First-principles data

HSE06 run on GeBiTe₃ (#2), Ga-for-Ge substitution, substitution level 1/6 finished: calculated E_LUMO − E_HOMO = 0.000 eV
LDA run on In8Al15GeAs20Sb4 (P3m1) (remark: doubtful: the moment doesn't fit the electron count, so bands are partly filled on this k-mesh) finished: calculated E_LUMO − E_HOMO = 0.000 eV